Computed values

[r2SCAN] rhombohedral TiVWCo9 (R3m): nearest-neighbour spacing d(Co–Co) = 2.43 Å, NN V–Co separation = 2.46 Å, NN W–Co separation = 2.49 Å, NN Ti–Co separation = 2.52 Å
[r2SCAN] tetragonal NdRuSi3 (I4mm): NN Ru–Si separation = 2.34 Å, NN Nd–Si separation = 3.08 Å
[r2SCAN] Ni13Pd2 (P-1): nearest-neighbour spacing d(Ni–Ni) = 2.32 Å, NN Ni–Pd separation = 2.45 Å
[r2SCAN+rVV10] monoclinic K3Ce2ErS6 (C2/m): NN Er–S separation = 2.75 Å, NN Ce–S separation = 2.86 Å, NN K–S separation = 3.17 Å
[r2SCAN] La5MgCu4 (P4/mmm): NN La–Cu separation = 3.10 Å, NN La–Mg separation = 3.51 Å
[r2SCAN+rVV10] orthorhombic KGe3As3 (Pnma): NN Ge–As separation = 2.41 Å, NN K–As separation = 3.31 Å
[r2SCAN] Mg2Zr4CN (P-3m1): NN Zr–N separation = 2.27 Å, NN Zr–C separation = 2.29 Å, NN Mg–Zr separation = 3.27 Å
[r2SCAN] triclinic Co2Ni4Rh3 (P-1): nearest-neighbour spacing d(Ni–Ni) = 2.50 Å, nearest-neighbour spacing d(Co–Co) = 2.52 Å, NN Co–Ni separation = 2.52 Å, NN Ni–Rh separation = 2.52 Å
[r2SCAN] cubic CrFeAs (F-43m): NN Cr–Fe separation = 2.45 Å, NN Fe–As separation = 2.45 Å
[r2SCAN+rVV10] monoclinic Ca2CeBr6 (C2/m): NN Ca–Br separation = 2.87 Å, NN Ce–Br separation = 3.05 Å
[r2SCAN] tetragonal ScMg3Pd4 (P4/mmm): NN Mg–Pd separation = 2.75 Å, NN Sc–Pd separation = 2.78 Å
[r2SCAN] cubic Rb2MgSnF6 (Fm-3m): NN Mg–F separation = 2.00 Å, NN Sn–F separation = 2.36 Å, NN Rb–F separation = 3.09 Å